Simulation summary

1. YPt4CuGa2 in P4/mmm: PET-OMAD-S (machine-learned potential) formation energy -0.67 eV per atom
2. Cd4ZnSe2Te3 in R3m: r2SCAN meta-GGA formation energy -0.63 eV per atom
3. InGa2Al2Sb5 in I-4m2: r²SCAN+D3(BJ)-ATM+SOC formation energy -0.20 eV per atom
4. Cs2ScAlTe4 in C2: AM05 formation energy -0.98 eV per atom